r2SCAN run on Ca₈PtIn₂ (C2/m, no. 12) finished: L* value = 79, redness (a*) = -1, b* value = 5, chroma in the CIE L*a*b* colour space = 5
r2SCAN run on La₃IrPt₂ (C2/m, no. 12) finished: L* value = 66, redness (a*) = 0.00, b* value = -5, chroma in the CIE L*a*b* colour space = 5
r2SCAN run on YPdIn5 (P4/mmm) finished: L* value = 85, redness (a*) = -1, b* value = 4, chroma in the CIE L*a*b* colour space = 5
r2SCAN run on La₂GaAl₂Si (P6̄m2, no. 187) finished: L* value = 76, redness (a*) = -1, b* value = 1, chroma in the CIE L*a*b* colour space = 2
r2SCAN run on BaAu₃Ga (P4/nmm, no. 129) finished: L* value = 73, redness (a*) = -1, b* value = -6, chroma in the CIE L*a*b* colour space = 6
r2SCAN run on BaPt6Sb4 (I-42m) finished: L* value = 77, redness (a*) = 1, b* value = 3, chroma in the CIE L*a*b* colour space = 3
r2SCAN run on Sr₂PtAl₇ (P4̄m2, no. 115) finished: L* value = 82, redness (a*) = 1, b* value = 0.00, chroma in the CIE L*a*b* colour space = 1
r2SCAN run on Zn3Al2 (Fddd) finished: L* value = 93, redness (a*) = -1, b* value = -3, chroma in the CIE L*a*b* colour space = 3
r2SCAN run on Sc3PdSi3 (C2/m) finished: L* value = 74, redness (a*) = -1, b* value = 1, chroma in the CIE L*a*b* colour space = 2
r2SCAN run on YSc₂Cu₂ (Cmcm, no. 63) finished: L* value = 74, redness (a*) = 0.00, b* value = 8, chroma in the CIE L*a*b* colour space = 8
r2SCAN run on Ba₂Mg₃In₅ (P4̄m2, no. 115) finished: L* value = 82, redness (a*) = -2, b* value = -1, chroma in the CIE L*a*b* colour space = 2
r2SCAN run on Mg₃Rh₂Pd (Cmmm, no. 65) finished: L* value = 82, redness (a*) = -1, b* value = 5, chroma in the CIE L*a*b* colour space = 5